Computed values

crystal	functional	calculated DD-RSH-CAM band gap [eV]
double perovskite NaCa$_2$IO$_6$	DD-RSH-CAM	7.15